Computed values

scalar-relativistic r2SCAN predicts that a pair of neutral Co and Ta atoms in vacuum (lowest-lying state found, unrestricted orbitals) (remark: spin-contaminated, so the true ground state's may differ) has a number of unpaired electrons (n_α − n_β) at r = 1 Å of 2, a number of unpaired electrons (n_α − n_β) at r = 1.1 Å of 2, a number of unpaired electrons (n_α − n_β) at r = 1.2 Å of 0.00 and a number of unpaired electrons (n_α − n_β) at r = 2 Å of 2. scalar-relativistic LDA gives an isolated pair of neutral Co and Se atoms (lowest electronic state found, spin-unrestricted) (remark: unlike r2SCAN's) a number of unpaired electrons (n_α − n_β) at r = 0.4 Å of 1, a number of unpaired electrons (n_α − n_β) at r = 1.2 Å of 1, a number of unpaired electrons (n_α − n_β) at r = 1.4 Å of 1 and a number of unpaired electrons (n_α − n_β) at r = 1.5 Å of 1. scalar-relativistic r2SCAN gives a pair of neutral Ar and Lu atoms in vacuum (lowest-lying state found, unrestricted orbitals) a number of unpaired electrons (n_α − n_β) at r = 2.2 Å of 1, a number of unpaired electrons (n_α − n_β) at r = 2.4 Å of 1, a number of unpaired electrons (n_α − n_β) at r = 2.6 Å of 1, a number of unpaired electrons (n_α − n_β) at r = 2.8 Å of 1, a number of unpaired electrons (n_α − n_β) at r = 3 Å of 1 and a number of unpaired electrons (n_α − n_β) at r = 3.25 Å of 1. scalar-relativistic r2SCAN gives an isolated pair of neutral He and Os atoms (lowest electronic state found, spin-unrestricted) a number of unpaired electrons (n_α − n_β) at r = 1.3 Å of 2, a number of unpaired electrons (n_α − n_β) at r = 1.4 Å of 2, a number of unpaired electrons (n_α − n_β) at r = 1.8 Å of 4, a number of unpaired electrons (n_α − n_β) at r = 2 Å of 4, a number of unpaired electrons (n_α − n_β) at r = 2.2 Å of 4 and a number of unpaired electrons (n_α − n_β) at r = 2.4 Å of 4. scalar-relativistic r2SCAN gives a pair of neutral C and Al atoms in vacuum (lowest-lying state found, unrestricted orbitals) a number of unpaired electrons (n_α − n_β) at r = 0.7 Å of 1, a number of unpaired electrons (n_α − n_β) at r = 0.8 Å of 1, a number of unpaired electrons (n_α − n_β) at r = 0.9 Å of 1, a number of unpaired electrons (n_α − n_β) at r = 1 Å of 1, a number of unpaired electrons (n_α − n_β) at r = 1.1 Å of 1 and a number of unpaired electrons (n_α − n_β) at r = 1.2 Å of 1. scalar-relativistic PBE0 gives a pair of neutral Na and Ru atoms in vacuum (lowest-lying state found, unrestricted orbitals) (remark: unlike r2SCAN's) a number of unpaired electrons (n_α − n_β) at r = 0.6 Å of 3. scalar-relativistic PBE0 predicts that an isolated pair of neutral Co and I atoms (lowest electronic state found, spin-unrestricted) (remark: unlike r2SCAN's) has a number of unpaired electrons (n_α − n_β) at r = 0.35 Å of 2. scalar-relativistic ωB97M-V predicts that a pair of neutral Y and Sb atoms in vacuum (lowest-lying state found, unrestricted orbitals) (remark: unlike r2SCAN's) has a number of unpaired electrons (n_α − n_β) at r = 0.4 Å of 2, a number of unpaired electrons (n_α − n_β) at r = 0.45 Å of 2, a number of unpaired electrons (n_α − n_β) at r = 1.5 Å of 0.00 and a number of unpaired electrons (n_α − n_β) at r = 1.6 Å of 0.00. scalar-relativistic r2SCAN predicts that a pair of neutral Mo and Ru atoms in vacuum (lowest-lying state found, unrestricted orbitals) has a number of unpaired electrons (n_α − n_β) at r = 1 Å of 2, a number of unpaired electrons (n_α − n_β) at r = 1.2 Å of 2, a number of unpaired electrons (n_α − n_β) at r = 1.3 Å of 2, a number of unpaired electrons (n_α − n_β) at r = 1.4 Å of 2 and a number of unpaired electrons (n_α − n_β) at r = 1.8 Å of 2. scalar-relativistic MP2 predicts that an isolated pair of neutral Mn and Y atoms (lowest electronic state found, spin-unrestricted) (remark: less sure, as one determinant describes the pair poorly; unlike r2SCAN's) has a number of unpaired electrons (n_α − n_β) at r = 0.7 Å of 2, a number of unpaired electrons (n_α − n_β) at r = 1.6 Å of 0.00, a number of unpaired electrons (n_α − n_β) at r = 1.8 Å of 0.00 and a number of unpaired electrons (n_α − n_β) at r = 2 Å of 4. scalar-relativistic LDA predicts that a pair of neutral Na and V atoms in vacuum (lowest-lying state found, unrestricted orbitals) (remark: unlike r2SCAN's) has a number of unpaired electrons (n_α − n_β) at r = 0.15 Å of 2 and a number of unpaired electrons (n_α − n_β) at r = 0.9 Å of 0.00. scalar-relativistic r2SCAN gives an isolated pair of neutral O and Co atoms (lowest electronic state found, spin-unrestricted) a number of unpaired electrons (n_α − n_β) at r = 0.9 Å of 3, a number of unpaired electrons (n_α − n_β) at r = 1 Å of 3, a number of unpaired electrons (n_α − n_β) at r = 1.1 Å of 3, a number of unpaired electrons (n_α − n_β) at r = 1.2 Å of 3, a number of unpaired electrons (n_α − n_β) at r = 1.3 Å of 3 and a number of unpaired electrons (n_α − n_β) at r = 1.4 Å of 3. scalar-relativistic r2SCAN gives a pair of neutral Li and Kr atoms in vacuum (lowest-lying state found, unrestricted orbitals) a number of unpaired electrons (n_α − n_β) at r = 0.35 Å of 1, a number of unpaired electrons (n_α − n_β) at r = 0.4 Å of 1, a number of unpaired electrons (n_α − n_β) at r = 0.45 Å of 1, a number of unpaired electrons (n_α − n_β) at r = 0.5 Å of 1, a number of unpaired electrons (n_α − n_β) at r = 0.6 Å of 1 and a number of unpaired electrons (n_α − n_β) at r = 0.7 Å of 1. scalar-relativistic r2SCAN predicts that a pair of neutral Zr and In atoms in vacuum (lowest-lying state found, unrestricted orbitals) has a number of unpaired electrons (n_α − n_β) at r = 0.3 Å of 5, a number of unpaired electrons (n_α − n_β) at r = 0.35 Å of 5, a number of unpaired electrons (n_α − n_β) at r = 0.4 Å of 1, a number of unpaired electrons (n_α − n_β) at r = 0.45 Å of 3, a number of unpaired electrons (n_α − n_β) at r = 0.5 Å of 5 and a number of unpaired electrons (n_α − n_β) at r = 0.6 Å of 3. scalar-relativistic r2SCAN predicts that an isolated pair of neutral B and V atoms (lowest electronic state found, spin-unrestricted) has a number of unpaired electrons (n_α − n_β) at r = 0.1 Å of 2, a number of unpaired electrons (n_α − n_β) at r = 0.9 Å of 2, a number of unpaired electrons (n_α − n_β) at r = 1 Å of 2, a number of unpaired electrons (n_α − n_β) at r = 1.1 Å of 2, a number of unpaired electrons (n_α − n_β) at r = 1.2 Å of 2 and a number of unpaired electrons (n_α − n_β) at r = 1.3 Å of 2. scalar-relativistic r2SCAN gives a pair of neutral Mo and La atoms in vacuum (lowest-lying state found, unrestricted orbitals) a number of unpaired electrons (n_α − n_β) at r = 0.8 Å of 1, a number of unpaired electrons (n_α − n_β) at r = 0.9 Å of 1, a number of unpaired electrons (n_α − n_β) at r = 1 Å of 1, a number of unpaired electrons (n_α − n_β) at r = 1.1 Å of 1, a number of unpaired electrons (n_α − n_β) at r = 1.2 Å of 1 and a number of unpaired electrons (n_α − n_β) at r = 1.3 Å of 1. scalar-relativistic PBE0 gives a pair of neutral Y and Sn atoms in vacuum (lowest-lying state found, unrestricted orbitals) (remark: unlike r2SCAN's) a number of unpaired electrons (n_α − n_β) at r = 2.6 Å of 3. scalar-relativistic Hartree-Fock predicts that a pair of neutral Ge and Au atoms in vacuum (lowest-lying state found, unrestricted orbitals) (remark: unlike r2SCAN's) has a number of unpaired electrons (n_α − n_β) at r = 1.2 Å of 3, a number of unpaired electrons (n_α − n_β) at r = 1.3 Å of 3 and a number of unpaired electrons (n_α − n_β) at r = 1.4 Å of 3. scalar-relativistic CCSD(T) gives a pair of neutral Si and Rb atoms in vacuum (lowest-lying state found, unrestricted orbitals) (remark: unlike r2SCAN's) a number of unpaired electrons (n_α − n_β) at r = 0.45 Å of 1, a number of unpaired electrons (n_α − n_β) at r = 0.6 Å of 1, a number of unpaired electrons (n_α − n_β) at r = 1 Å of 1 and a number of unpaired electrons (n_α − n_β) at r = 2.2 Å of 1. scalar-relativistic PBE0 predicts that a pair of neutral Pt and Hg atoms in vacuum (lowest-lying state found, unrestricted orbitals) (remark: unlike r2SCAN's) has a number of unpaired electrons (n_α − n_β) at r = 0.45 Å of 2. scalar-relativistic PBE0 predicts that an isolated pair of neutral Fe and Os atoms (lowest electronic state found, spin-unrestricted) (remark: unlike r2SCAN's) has a number of unpaired electrons (n_α − n_β) at r = 1.6 Å of 2. scalar-relativistic Hartree-Fock gives a pair of neutral Xe and Os atoms in vacuum (lowest-lying state found, unrestricted orbitals) (remark: unlike r2SCAN's) a number of unpaired electrons (n_α − n_β) at r = 0.4 Å of 2, a number of unpaired electrons (n_α − n_β) at r = 0.7 Å of 2, a number of unpaired electrons (n_α − n_β) at r = 1.2 Å of 0.00, a number of unpaired electrons (n_α − n_β) at r = 2 Å of 4 and a number of unpaired electrons (n_α − n_β) at r = 2.2 Å of 4. scalar-relativistic ωB97M-V gives a pair of neutral F and Ti atoms in vacuum (lowest-lying state found, unrestricted orbitals) (remark: unlike r2SCAN's) a number of unpaired electrons (n_α − n_β) at r = 1 Å of 1, a number of unpaired electrons (n_α − n_β) at r = 1.4 Å of 1 and a number of unpaired electrons (n_α − n_β) at r = 1.5 Å of 1. scalar-relativistic CCSD(T) gives a pair of neutral Ca and Mn atoms in vacuum (lowest-lying state found, unrestricted orbitals) (remark: unlike r2SCAN's) a number of unpaired electrons (n_α − n_β) at r = 1.4 Å of 3. scalar-relativistic r2SCAN gives a pair of neutral Cr and Cs atoms in vacuum (lowest-lying state found, unrestricted orbitals) a number of unpaired electrons (n_α − n_β) at r = 0.3 Å of 1, a number of unpaired electrons (n_α − n_β) at r = 0.35 Å of 1, a number of unpaired electrons (n_α − n_β) at r = 0.45 Å of 1, a number of unpaired electrons (n_α − n_β) at r = 0.5 Å of 1, a number of unpaired electrons (n_α − n_β) at r = 0.6 Å of 1 and a number of unpaired electrons (n_α − n_β) at r = 0.7 Å of 1. scalar-relativistic MP2 gives a pair of neutral Ru and Re atoms in vacuum (lowest-lying state found, unrestricted orbitals) (remark: less sure, as one determinant describes the pair poorly; unlike r2SCAN's) a number of unpaired electrons (n_α − n_β) at r = 1.8 Å of 1. scalar-relativistic r2SCAN predicts that a pair of neutral B and Sn atoms in vacuum (lowest-lying state found, unrestricted orbitals) has a number of unpaired electrons (n_α − n_β) at r = 0.9 Å of 1, a number of unpaired electrons (n_α − n_β) at r = 1 Å of 1, a number of unpaired electrons (n_α − n_β) at r = 1.1 Å of 1, a number of unpaired electrons (n_α − n_β) at r = 1.2 Å of 1, a number of unpaired electrons (n_α − n_β) at r = 1.3 Å of 1 and a number of unpaired electrons (n_α − n_β) at r = 1.4 Å of 1. scalar-relativistic LDA gives an isolated pair of neutral Te and La atoms (lowest electronic state found, spin-unrestricted) (remark: unlike r2SCAN's) a number of unpaired electrons (n_α − n_β) at r = 1.3 Å of 1 and a number of unpaired electrons (n_α − n_β) at r = 1.8 Å of 1. scalar-relativistic PBE0 gives an isolated pair of neutral Zr atoms (lowest electronic state found, spin-unrestricted) (remark: the basis may hold a barely bound electron too tightly; unlike r2SCAN's) a number of unpaired electrons (n_α − n_β) at r = 0.35 Å of 2. scalar-relativistic PBE0 gives a pair of neutral Te and Os atoms in vacuum (lowest-lying state found, unrestricted orbitals) (remark: unlike r2SCAN's) a number of unpaired electrons (n_α − n_β) at r = 0.6 Å of 2 and a number of unpaired electrons (n_α − n_β) at r = 2 Å of 4. scalar-relativistic Hartree-Fock gives an isolated pair of neutral Ca and Cs atoms (lowest electronic state found, spin-unrestricted) (remark: unlike r2SCAN's) a number of unpaired electrons (n_α − n_β) at r = 0.3 Å of 3, a number of unpaired electrons (n_α − n_β) at r = 1 Å of 5 and a number of unpaired electrons (n_α − n_β) at r = 1.2 Å of 5. scalar-relativistic r2SCAN gives a pair of neutral Pd and Re atoms in vacuum (lowest-lying state found, unrestricted orbitals) a number of unpaired electrons (n_α − n_β) at r = 1.8 Å of 5, a number of unpaired electrons (n_α − n_β) at r = 2 Å of 5 and a number of unpaired electrons (n_α − n_β) at r = 2.2 Å of 5.